DFT results

Li$_{2}$ZrF$_{6}$ (space group P-31m); hybrid DFT (HSE06); ΔH$_{f}$: -3.58 eV atom⁻¹
TlBaScBr$_{6}$ (space group P2$_{1}$); r2SCAN+rVV10; V/N: 32.2 Å^3/atom
NaLi$_{3}$(BF$_{4}$)$_{4}$ (space group P2/m); DFT (r2SCAN); net spin moment: 0.00 μ_B/atom
FrUTaO6 (space group P2/c), temperature: 300; Boltzmann equation in PBEsol; average phonon thermal conductivity at room temperature from Boltzmann transport with the PBEsol functional: 1.29 W/(m·K); lattice thermal conductivity along the least conductive direction at room temperature (BTE, PBEsol): 1.24 W/(m·K); lattice thermal conductivity anisotropy κ$_{max}$/κ$_{min}$ at room temperature (PBEsol, BTE): 1.08; mean relative phonon linewidth at room temperature (BTE, PBEsol): 5.9 %; interband tunnelling share of κ$_{lat}$ at room temperature (Boltzmann equation, PBEsol functional): 47 %